amorphous ZrF₄ (a-ZrF₄), reaction Zr* + 4 F* + 4 Si(CH3)3(OCH3)(g) → Zr vacancy + Zr(OCH3)4(g) + 4 SiF(CH3)3(g) at a top Zr atom (originally bonded to 6 F), lateral cell area of 1.39 nm²
functional: rev-vdW-DF2//r2SCAN+rVV10
remark: r2SCAN+rVV10 missed its lab check on which materials etch; one site of one small amorphous model
overall reaction energy per atom removed: 2.19 eV

a bilayer of ZrSSe (S-Zr-Se from the bottom) on GaSe in AbbA CbA stacking, sites lettered from the bottom, anions in capitals, strained to a common lattice
functional: optB86b-vdW
remark: not checked against measurements; sensitive to the choice of valence shells
energy relative to AbbA BaC stacking: -16.36 meV per unit cell
interlayer spacing between the facing atomic planes: 3.044 Å

ZB GaAs, pair made of oxygen incorporated on the arsenic sublattice and copper incorporated on the gallium sublattice, charge -1, C3v symmetry, local vibrational mode: the only one, 2-fold degenerate
functional: r2SCAN meta-GGA
isotope shift of the harmonic wavenumber (¹⁸O in place of ¹⁶O at the defect's O): -21.1 cm-1

Mo/Al(111) (single adatom, 1.5% biaxial tensile strain)
functional: transition-state theory on RPBE with r2SCAN+rVV10's prefactor
remark: not checked against measurements; functionals disagree on its spin
rate per path of hopping in the easiest direction (25 °C): 200000 s⁻¹
rate per path of hopping in the easiest direction (100 °C): 5.8e+06 s⁻¹
rate per path of hopping in the easiest direction (250 °C): 2.6e+08 s⁻¹
rate per path of hopping in the easiest direction (400 °C): 2.2e+09 s⁻¹

a-In–Ga–Zn–O with cation ratio In:Ga:Zn = 2:1:3, O atom (bonded to 2 In and 2 Zn; 2.78 Å from the defect) at an O vacancy holding two H (charge 0; as two H on metals; the missing O was bonded to 4 In; nearest metals In at 2.2 Å, In at 2.3 Å, In at 2.4 Å, In at 2.8 Å and Zn at 3.0 Å)
functional: LAK on r2SCAN geometries
remark: such values missed their lab check; a learned potential made the glass
quadrupole coupling C_Q of ¹⁷O: -2.55 MHz

distorted, bare (100) slab of cubic TaN, C atom (bonded to 3 H and Al) of intact adsorbed AlMe2(OiPr), 0.65 nm⁻² coverage
functional: r2SCAN ΔSCF on r2SCAN+rVV10 geometries
remark: its lab check passed, but had no case like this; the thin slab distorts; the surface is metastable, as it has a lower form; the slab is probably too thin, so it may be 0.4 eV off; the hole is probably overscreened in this small cell
core-level C 1s binding energy (from the Fermi level, calibrated to one measured line): 284.77 eV

fluorinated anatase TiO₂(101) at an F density of 10.3 per nm², reaction Ti(HCOO)* + 3 F* → Ti vacancy + TiF3(HCOO)(g) at a top Ti atom (originally bonded to 4 O and 2 F), lateral cell area of 1.16 nm²
functional: r2SCAN+rVV10
remark: not checked against measurements
desorption energy of the etch product: 3.54 eV

o-HfO₂ (Pca2₁), titanium incorporated on the hafnium sublattice, charge +2, spin 1, about C1 symmetry, nucleus: O with 3 Hf at 2.02 to 2.22 Å, 2.66 Å from the atom with the most spin
functional: r2SCAN on HSE06 geometries
remark: a lower, rearranged state exists; the electron may be partly the host's own; in a test radical the isotropic part was over 25% off the all-electron value
isotropic ¹⁷O hyperfine coupling a: -6.67 MHz
axial ¹⁷O hyperfine coupling b (A∥ = a + 2b): -6.02 MHz